{"formula": "ordered Hf₀.₅Zr₀.₅O₂", "sg": "Pc", "case": "complex formed by a tungsten-on-hafnium substitution and an interstitial hydrogen atom, polar orthorhombic phase, Hf and Zr in alternate (001) planes, charge +1, spin 1, about C1 symmetry, nucleus: W with 7 O at 2.03 to 2.21 Å and 1 H at 2.41 Å, part of the defect and with the most spin", "xc": "HSE06", "remark": "transition-metal guests' couplings missed their lab check; the orbital term is left out, and may be large; the isotropic part lacks core polarization; in a test radical the isotropic part was over 25% off the all-electron value", "anisotropic ¹⁸³W hyperfine coupling constant b (A∥ = a + 2b) [MHz]": 9.68}
{"formula": "monoclinic HfO₂", "case": "complex formed by a calcium-on-hafnium substitution and a tungsten-on-hafnium substitution, charge -2, spin 1, about C1 symmetry, nucleus: W with 7 O at 1.97 to 2.21 Å, part of the defect and with the most spin", "xc": "PBEsol on HSE06 geometries", "remark": "transition-metal guests' couplings missed their lab check; the orbital term is left out, and may be large; the isotropic part lacks core polarization", "anisotropic ¹⁸³W hyperfine coupling constant b (A∥ = a + 2b) [MHz]": 10.2}
{"formula": "zinc blende Si₀.₅Ge₀.₅", "case": "interstitial tungsten atom, an ordered alloy, charge +1, spin 1/2, about C3v symmetry, nucleus: W with 4 Si at 2.44 to 2.52 Å and 6 Ge at 2.79 to 2.87 Å, part of the defect and with the most spin", "xc": "DD-PBE0 on HSE06 geometries", "remark": "transition-metal guests' couplings missed their lab check; sensitive to the k-mesh; rough, as it's sensitive to the k-mesh; the orbital term is left out, and may be large; the isotropic part lacks core polarization", "anisotropic ¹⁸³W hyperfine coupling constant b (A∥ = a + 2b) [MHz]": 6.82}
{"formula": "GaN", "case": "interstitial tungsten atom, charge +2, spin 1, about Cs symmetry, nucleus: W with 4 N at 1.96 to 2.54 Å and 1 Ga at 2.38 Å, part of the defect and with the most spin", "xc": "r2SCAN on HSE06 geometries", "remark": "transition-metal guests' couplings missed their lab check; the orbital term is left out, and may be large; the isotropic part lacks core polarization; in a test radical the isotropic part was over 25% off the all-electron value", "anisotropic ¹⁸³W hyperfine coupling constant b (A∥ = a + 2b) [MHz]": 11.7}
{"formula": "baddeleyite (ZrO₂)", "case": "tungsten-on-zirconium substitution, charge 0, spin 1, about C1 symmetry, nucleus: W with 7 O at 2.02 to 2.20 Å, part of the defect and with the most spin", "xc": "HSE06", "remark": "transition-metal guests' couplings missed their lab check; the orbital term is left out, and may be large; the isotropic part lacks core polarization; in a test radical the isotropic part was over 25% off the all-electron value", "anisotropic ¹⁸³W hyperfine coupling constant b (A∥ = a + 2b) [MHz]": 9.55}